Simulation summary

With PET-OMAD-S (machine-learned potential), we obtain for Nb2W2Mo (C2/m) (-1% biaxial strain in the (001) plane) a cell volume per atom of 16.1 Å3/atom.
With DFT-PBE, we obtain for Fe$_{2}$PdPt (P4mm) a DOS near E$_{F}$ (about ±0.2 eV) of 0.763 states/eV per atom, a Fermi velocity averaged over the Fermi surface of 3.613 10⁵ m/s, a spin polarisation near the Fermi level of -50.56 %, a maximum local spin moment of 2.895 μ_B, a direction-averaged Drude plasma frequency of 5.864 eV and an intraband plasma energy for polarisation parallel to the basal plane of 6.399 eV.
Calculations on Sn$_{2}$SSe$_{2}$Te (P3m1) (biaxial ε$_{∥}$ = +2%, (0001) plane) with PBEsol+D3(BJ) yield a theoretical bandgap of 0.00 eV.
With LAK, we obtain for bct Sn (I4/mmm) (-1.2% biaxial strain in the (110) plane) (remark: doubtful) a strain-induced change in total energy of 0.477 meV atom⁻¹.
With DFT (LDA), we obtain for a sheet of ZrSnS4 an electron affinity of 6.56 eV.
Calculations on AlCo$_{2}$CuO$_{4}$ (C2/m) with MACE-MPA-0 (machine-learned potential) (remark: doubtful: it relaxed to a cell whose proportions differ from the given one's by over 8%) yield a cell volume per atom of 11.9 Å3/atom.
With DFT (LDA), we obtain for Pb$_{2}$InNbO$_{6}$ (PIN) (Amm2) a formation energy per atom of -2.12 eV atom⁻¹.
Calculations on InGa4YN6 (Cm) with GFN1-xTB (tight binding) yield an arithmetic mean of the Voigt and Reuss shear moduli of 28.78 GPa, an E$_{Hill}$ of 78.10 GPa, a ν$_{VRH}$ of 0.357, a longitudinal wave speed c$_{L}$ in a polycrystal of 4.604 km s⁻¹, a transverse wave speed c$_{T}$ in a polycrystalline solid of 2.173 km s⁻¹ and a θ$_{D}$ from the mean sound velocity of 310.7 K.